First-principles data

monoclinic Al2Cl2SSe (space group Pm) (uniaxial strain ∥ [010]: +2.4%) was studied in PET-OMAD-S+D3(BJ) (machine-learned potential), where its mean atomic volume equals 23.5 Å^3/atom. Within DFT (r2SCAN), tetragonal Al2B2Ru (space group P4/mbm) is found to have a formation enthalpy of -0.35 eV per atom.